Computed values

Calculations on Ni₂Pd₂Si [Cmmm] (1/1 superlattice) with r2SCAN yield a mean distance from Ni to its 2 nearest neighbours of 2.296 Å.